Calculated properties

Task: estimate the HSE06 result for near-interfacial interstitial C in a stack of nitrided SiO₂ on the polar faces of 4H-SiC (5.9 Å into the 4H-SiC from interface 1, the Si face, (0001), of 4H-SiC against nitrided SiO2, bonded to 1 C + 2 Si at charge +2, bonded to 1 C + 3 Si at charge -2) (remark: one site in one model; its rebonding leaves an atom further out short of a bond; this method missed its lab check).
Answer: isotropic C1̄3 hyperfine coupling of the atom with the most spin at charge state -1 32.1 MHz

Task: estimate the HSE06 result for interstitial C near the interface of Al2O3 on 4H-SiC(0001) (1.7 Å into the 4H-SiC from interface 2, the C face, (000-1), of 4H-SiC against Al2O3, bonded to 2 C at charge +2, bonded to 2 C + 1 Si at charge -2) (remark: one site in one model; the defect moves or rebonds away from this site; this method missed its lab check).
Answer: isotropic C1̄3 hyperfine coupling of the atom with the most spin at charge state +1 116.9 MHz

Q: What does HSE06 give for C substituting for O, with extra H, close to the interface of amorphous Al₂O₃ with bixbyite-type In₂O₃(001) (distance to interface 1: 2.5 Å, bixbyite In₂O₃ side) (remark: one site in one model; this method missed its lab check)?
A: The isotropic C1̄3 hyperfine coupling of the atom with the most spin at charge state +2 is 85.6 MHz.